Simulation summary

YFeCo3B (P6/mmm); r2SCAN meta-GGA; shear modulus G: 45.8 GPa; E: 126 GPa; negative ratio of transverse to axial strain: 0.37; volumetric mass density: 7.31 g/cm^3; bulk modulus B: 161 GPa; universal anisotropy factor A_U: 4.0
orthorhombic MnCoP₂ (#31); HSE06 hybrid DFT; theoretical E_gap: 0.00 eV